Computed values

At the HSE06 level, a neutral missing selenium atom (site 2 of 3) in Cd2Hg2SSe3 (space group P3m1, no. 156) (32-atom cell, from the pure elements) (remark: doubtful: it includes the strain energy of another functional's geometry) shows an E_form of 2.19 eV.
According to OFR2, a neutral La vacancy (next to 4 Ba and 8 La) in BaLa4 (space group I4/mmm) (25-atom cell, La-rich) (remark: doubtful: it includes the strain energy of another functional's geometry) has an E_form of 1.40 eV.
According to LDA, a neutral missing scandium atom in Sc3ZrO (space group Pm-3m, no. 221) (40-atom cell, from the pure elements) (remark: doubtful: it includes the strain energy of another functional's geometry) has an E_form of 3.04 eV.
According to MS1, a neutral Ir vacancy in Ti2Fe2IrRhAl2 (space group P-4m2) (32-atom cell, from the pure elements) (remark: doubtful: it includes the strain energy of another functional's geometry) has an E_form of 4.62 eV.
At the HSE06 level, a neutral Cd vacancy (site 2 of 5) in Cd5ZnS5Se (space group Cm) (36-atom cell, from the pure elements) (remark: doubtful: it includes the strain energy of another functional's geometry) shows an E_form of 5.21 eV.
According to PBEsol, a neutral missing gold atom (site 1 of 3) in Sr2Au4InSi3 (space group P-4m2, no. 115) (30-atom cell, from the pure elements) has an E_form of 1.39 eV.
According to PBEsol, a neutral missing copper atom (site 1 of 3) in Mg4RhCu3 (space group P4/mmm, no. 123) (32-atom cell, from the pure elements) has an E_form of 0.40 eV.
According to MS1, a neutral silver-on-gold antisite (13-fold site) in Au4Ag3Al (space group P4/mmm, no. 123) (32-atom cell, from the pure elements) (remark: doubtful: it includes the strain energy of another functional's geometry) has an E_form of 0.36 eV.
At the MACE-MPA-0 (machine-learned potential) level, a neutral missing zirconium atom (3-fold site) in Zr4CuC2N (space group R-3m, no. 166) (32-atom cell, from the pure elements) shows an E_form of 4.09 eV.
According to PBEsol, a neutral interstitial argon atom in Sr2Rh4AgSn3 (space group P-4m2, no. 115) (30-atom cell, from the pure elements) has an E_form of 4.56 eV.
According to HSE06, a neutral missing iridium atom (11-fold site) in Zr2Ir3In2 (space group R-3m, no. 166) (28-atom cell, from the pure elements) (remark: doubtful: it includes the strain energy of another functional's geometry) has an E_form of 2.42 eV.
At the HSE06 level, a neutral Ga-on-Hf antisite (site 1 of 2) in Hf4GaSnN2 (space group P-6m2) (32-atom cell, from the pure elements) (remark: doubtful: it includes the strain energy of another functional's geometry) shows an E_form of 3.42 eV.
At the PBEsol level, a neutral missing ruthenium atom (4-fold site) in Nb3Ru5B2 (space group P4/mbm, no. 127) (40-atom cell, from the pure elements) shows an E_form of 2.86 eV.
According to r2SCAN+rVV10, a neutral missing sulfur atom (site 10 of 10) in HfSn2Pt2S10 (space group P3m1, no. 156) (45-atom cell, from the pure elements) has an E_form of 4.55 eV.
According to r2SCAN+D3(BJ), a neutral missing germanium atom (4-fold site) in Sr2Mg4InGe3 (space group P-4m2, no. 115) (30-atom cell, from the pure elements) has an E_form of 1.41 eV.
According to r2SCAN, a neutral missing indium atom (site 4 of 4) in In7P3As4 (space group Imm2, no. 44) (28-atom cell, from the pure elements) has an E_form of 4.31 eV.
At the MS1 level, a neutral silver-on-nickel antisite in Mg2NiAg (space group P4/mmm, no. 123) (32-atom cell, from the pure elements) (remark: doubtful: it includes the strain energy of another functional's geometry) shows an E_form of -0.23 eV.
At the AM05 level, a neutral missing indium atom in NiAgIn4 (space group P4/mmm, no. 123) (24-atom cell, from the pure elements) (remark: doubtful: it includes the strain energy of another functional's geometry) shows an E_form of 1.37 eV.
According to MACE-MPA-0 (machine-learned potential), a neutral Y vacancy in Y2Sc4InN7 (space group C2/m) (42-atom cell, from the pure elements) has an E_form of 6.48 eV.
At the r2SCAN+SOC level, a neutral Sn interstitial in Sn4Bi2P (space group R-3m) (28-atom cell, from the pure elements) (remark: doubtful) shows an E_form of 1.21 eV.
At the r2SCAN level, a neutral Y-on-Cu antisite in Y3CuO (space group Cmcm) (30-atom cell, from the pure elements) shows an E_form of 2.37 eV.
At the r2SCAN level, a neutral missing tellurium atom in MgZnSeTe (space group R3m, no. 160) (28-atom cell, from the pure elements) shows an E_form of 2.90 eV.
According to r2SCAN, a neutral nickel-on-scandium antisite in ScPtPdNi (space group Pmmm, no. 47) (32-atom cell, from the pure elements) has an E_form of 3.41 eV.
According to HSE06, a neutral N vacancy (next to 3 Nb and 3 Zr) in HfZrNbN3 (space group P-6m2) (48-atom cell, from the pure elements) (remark: doubtful: it includes the strain energy of another functional's geometry) has an E_form of 3.35 eV.
At the HSE06 level, a neutral O interstitial in Ba2MgAl2As4 (space group C2/m) (36-atom cell, from the pure elements) (remark: doubtful: it includes the strain energy of another functional's geometry) shows an E_form of -2.44 eV.
At the r2SCAN+rVV10 level, the neutral tin self-interstitial in NbSnPt2S8 (space group C2/m, no. 12) (24-atom cell, from the pure elements) shows an E_form of 1.12 eV.
At the MS0 level, a neutral missing cadmium atom (site 1 of 3) in Cd3HgZn4S8 (space group Pm, no. 6) (32-atom cell, from the pure elements) (remark: doubtful: it includes the strain energy of another functional's geometry) shows an E_form of 3.83 eV.
At the HSE06 level, a neutral missing gallium atom in VPtGa (space group I4mm, no. 107) (27-atom cell, from the pure elements) (remark: doubtful: it includes the strain energy of another functional's geometry) shows an E_form of 1.39 eV.
According to r2SCAN, a neutral interstitial hydrogen atom in Mg6TiO8 (space group Fm-3m, no. 225) (30-atom cell, from the pure elements) has an E_form of 1.72 eV.
According to PBEsol, a neutral indium-on-aluminum antisite in ordered In0.75Al0.25Sb (space group P3m1, no. 156) (32-atom cell, from the pure elements) has an E_form of 0.00 eV.
At the MACE-MPA-0+D3(BJ) (machine-learned potential) level, a neutral missing cesium atom in Cs2ZnS2 (space group Ibam, no. 72) (30-atom cell, from the pure elements) shows an E_form of 2.00 eV.
At the rev-vdW-DF2 level, a neutral Sb-on-Sc antisite in SrScSb (space group I4/mmm) (30-atom cell, from the pure elements) (remark: doubtful: it includes the strain energy of another functional's geometry) shows an E_form of -0.15 eV.